At the r²SCAN level, MgZnIn [P-62m, #189] shows a density of states within about 0.2 eV of the Fermi level of 0.271 states/eV per atom.

According to GGA-PBEsol, Ni2Bi [Fd-3m, #227] has a density of states within about 0.2 eV of the Fermi level of 0.828 states/eV per atom, a spin polarisation near the Fermi level of 10.10 %, a shear modulus (Hill average) of 25.92 GPa, a Young's modulus (Hill average) of 73.10 GPa, an elastic constant C11 of 156.8 GPa and an elastic constant C12 of 124.7 GPa.

At the LDA (VWN) level, zirconium disilicide [Cmmm, #65] shows a density of states within about 0.2 eV of the Fermi level of 0.330 states/eV per atom.

According to LDA, SrPt3In2 [P6/mmm] has a density of states within about 0.2 eV of the Fermi level of 0.285 states/eV per atom.

According to MS2, CaZn2In [P4/mmm, #123] (fixed CaAu2In cell) has a density of states within about 0.2 eV of the Fermi level of 0.502 states/eV per atom and a mean Fermi velocity of 8.143 10⁵ m/s.

At the GGA-PBEsol level, hexagonal Pd2Ge [P-62m] (+3.6% shear strain between [0001] and [11-20]) shows a density of states within about 0.2 eV of the Fermi level of 0.243 states/eV per atom, an energy relative to the unstrained cell of 5.316 meV/atom and a shear stress of 3.192 GPa.

According to PBEsol+D3(BJ), SrMgAgSn2 [I-4m2, #119] has a density of states within about 0.2 eV of the Fermi level of 0.210 states/eV per atom.

According to rev-vdW-DF2, Hf3TaCN3 [Immm, #71] has a density of states within about 0.2 eV of the Fermi level of 0.283 states/eV per atom.

At the TPSS level, YPd [Cmcm, #63] (uniaxial [010] strain of -2.4%) shows a density of states within about 0.2 eV of the Fermi level of 0.664 states/eV per atom and a mean Fermi velocity of 4.773 10⁵ m/s.

According to GGA-PBEsol, MgScCu [I4mm, #107] has a density of states within about 0.2 eV of the Fermi level of 0.749 states/eV per atom, a mean Fermi velocity of 4.495 10⁵ m/s, a shear modulus (Hill average) of 38.06 GPa, a Young's modulus (Hill average) of 94.96 GPa, an elastic constant C11 of 104.7 GPa and an elastic constant C12 of 36.94 GPa.

At the LDA level, Zr4AgZn [P4/mmm, #123] (fixed Ti4AgZn cell) shows a density of states within about 0.2 eV of the Fermi level of 0.730 states/eV per atom.

According to r²SCAN, NbCo2Ti [Fm-3m] has a density of states within about 0.2 eV of the Fermi level of 0.830 states/eV per atom, a mean Fermi velocity of 2.679 10⁵ m/s, a spin polarisation near the Fermi level of 72.80 % and a largest spin moment on one atom of 1.524 μB.

According to mBEEF, In4NPAs2 [P-42m, #111] has a density of states within about 0.2 eV of the Fermi level of 0.052 states/eV per atom.

At the r²SCAN level, TaRu2Cu [Fm-3m, #225] (fixed TaRu2Al cell) shows a density of states within about 0.2 eV of the Fermi level of 1.321 states/eV per atom, a mean Fermi velocity of 2.869 10⁵ m/s, a Drude plasma energy (mean over directions) of 5.330 eV and a resistivity times mean free path, ρλ (mean over directions) of 6.585 10⁻¹⁶ Ω m².

According to HSE06, VWN2 [Pmm2] has a density of states within about 0.2 eV of the Fermi level of 0.360 states/eV per atom and a mean Fermi velocity of 5.451 10⁵ m/s.

At the rMS-RPBEl level, NbPt2 [Immm] (+3% uniaxial strain along [010], other dimensions held) shows a density of states within about 0.2 eV of the Fermi level of 0.524 states/eV per atom, a mean Fermi velocity of 6.380 10⁵ m/s, an energy relative to the unstrained cell of 16.34 meV/atom and a uniaxial stress, positive in tension of 11.05 GPa.

At the SCAN level, PtGeSi [F-43m, #216] shows a density of states within about 0.2 eV of the Fermi level of 0.394 states/eV per atom and a mean Fermi velocity of 9.305 10⁵ m/s.

According to r²SCAN, BaRh2P2 [I4/mmm] has a density of states within about 0.2 eV of the Fermi level of 0.666 states/eV per atom.

According to HISS, Ag2GaSn [P4/mmm, #123] has a density of states within about 0.2 eV of the Fermi level of 0.260 states/eV per atom and a mean Fermi velocity of 13.68 10⁵ m/s.

According to MS-B86bl, TaVSn2 [I4mm, #107] (3 GPa) has a density of states within about 0.2 eV of the Fermi level of 0.840 states/eV per atom and a mean Fermi velocity of 3.108 10⁵ m/s.

According to r²SCAN, Hf2SnC [R3m] has a density of states within about 0.2 eV of the Fermi level of 0.323 states/eV per atom and a mean Fermi velocity of 6.869 10⁵ m/s.

At the HSE12s level, LaCuSi3 [I4mm] shows a density of states within about 0.2 eV of the Fermi level of 0.319 states/eV per atom.

At the N12 level, lead(IV) oxide [C2/m, #12] (3 GPa) shows a density of states within about 0.2 eV of the Fermi level of 0.126 states/eV per atom.

According to GGA-PBEsol, TiAg2Sb [P4/mmm] has a density of states within about 0.2 eV of the Fermi level of 0.567 states/eV per atom, a mean Fermi velocity of 3.874 10⁵ m/s, a shear modulus (Hill average) of 44.51 GPa, a Young's modulus (Hill average) of 118.2 GPa, an elastic constant C11 of 166.8 GPa and an elastic constant C12 of 116.4 GPa.

According to LAK, Ir5InAl4 [P4/mmm] has a density of states within about 0.2 eV of the Fermi level of 0.219 states/eV per atom.

At the revTPSS level, Ti3Ge [Pm-3n, #223] (fixed Ti3Sn cell) shows a density of states within about 0.2 eV of the Fermi level of 1.605 states/eV per atom, a spin polarisation near the Fermi level of 10.22 % and a largest spin moment on one atom of 0.206 μB.

According to GGA-PBEsol, PtCoSi [F-43m, #216] has a density of states within about 0.2 eV of the Fermi level of 0.512 states/eV per atom, a mean Fermi velocity of 5.678 10⁵ m/s, a shear modulus (Hill average) of 79.17 GPa, a Young's modulus (Hill average) of 212.2 GPa, an elastic constant C11 of 376.7 GPa and an elastic constant C12 of 143.6 GPa.

According to r²SCAN, WRuIrRh [Pmmm] (on the lattice of WRuIrCo) has a density of states within about 0.2 eV of the Fermi level of 0.396 states/eV per atom, a mean Fermi velocity of 6.423 10⁵ m/s, a Drude plasma energy (mean over directions) of 6.127 eV and a resistivity times mean free path, ρλ (mean over directions) of 10.26 10⁻¹⁶ Ω m².

At the HSE06 level, IrGa2 [Immm, #71] (fixed IrAl2 cell) shows a density of states within about 0.2 eV of the Fermi level of 0.132 states/eV per atom.

At the GGA-PBEsol level, Re3Ag [Cmmm, #65] shows a density of states within about 0.2 eV of the Fermi level of 0.753 states/eV per atom and a mean Fermi velocity of 5.507 10⁵ m/s.

At the GGA-PBEsol level, Mo2VC2 [R-3m, #166] shows a density of states within about 0.2 eV of the Fermi level of 0.543 states/eV per atom, a shear modulus (Hill average) of 139.7 GPa, a Young's modulus (Hill average) of 362.7 GPa, an elastic constant C11 of 535.4 GPa, an elastic constant C12 of 151.2 GPa and an elastic constant C13 of 211.9 GPa.

At the AM05 level, SrCaPt3Zn [R3m, #160] (10 GPa) shows a density of states within about 0.2 eV of the Fermi level of 0.262 states/eV per atom.